{"formula": "delafossite CuRhO2", "case": "+0.8% uniaxial strain parallel to [1-100]", "xc": "GLLB-SC", "remark": "doubtful", "mean electron mass [m_e]": 0.57}
{"formula": "PbCdGeS4", "sg": "I-4", "xc": "PET-MAD-S 1.6 (machine-learned potential)", "remark": "without LO-TO splitting", "top optical phonon [cm-1]": 386}